First-principles data

Compound & Case & Theory & Remark & log10 of the net rate per site in s⁻¹ at 150 °C, ignoring competing reactions & log10 of the net rate per site in s⁻¹ at 250 °C, ignoring competing reactions & log10 of the net rate per site in s⁻¹ at 350 °C, ignoring competing reactions & log10 of the net rate per site in s⁻¹ at 450 °C, ignoring competing reactions \\
\hline
methyl-terminated amorphous SiO$_2$ with residual OH (2.8 Si-CH$_3$ and 1.4 OH per nm²), a model of SiOCH & reaction OH* + PhPO3H2 → C6H6O3P* + H2O (PhPO3H2 = phenylphosphonic acid), cell footprint 1.45 nm², gas pressure set to 10 Pa & transition-state theory on HSE06-D3(BJ)//r2SCAN+rVV10 & r2SCAN+rVV10 missed its lab check on sticking probabilities; one patch of a glass that a learned potential made; the slab may have a lower form & -10.1 & -6.7 & -5.9 & -5.3 \\